Computed values

- bond-breaking step NH3* → NH2* + H* on oxygen-precovered ruthenium (0001), 11.8 O nm⁻², slab area 1.02 × 10⁻¹⁴ cm² per cell: harmonic transition-state theory on r2SCAN+rVV10//rev-vdW-DF2 (remark: the same calculation in rev-vdW-DF2 missed its lab check on clean surfaces' barriers) log10 of the forward rate constant in s⁻¹ at 200 °C -5.9, log10 of the forward rate constant in s⁻¹ at 300 °C -2.5, log10 of the forward rate constant in s⁻¹ at 400 °C -0.1, log10 of the reverse rate coefficient in s⁻¹ per surface site at 300 °C, for unit coverages of the reacting species 7.9
- the reaction MoCp(CO)2(NO)* → MoCp(CO)(NO)* + CO* on Mo(110): harmonic transition-state theory on RPBE//rev-vdW-DF2 (remark: it probably has a faster way to split) log10 of the forward rate constant in s⁻¹ at 200 °C 7.0, log10 of the forward rate constant in s⁻¹ at 300 °C 8.1, log10 of the forward rate constant in s⁻¹ at 400 °C 8.9, log10 of the reverse rate coefficient in s⁻¹ per surface site at 300 °C, for unit coverages of the reacting species 5.1, log10 of the fraction of gas-phase collisions with the surface that lead to reaction at 300 °C 0.0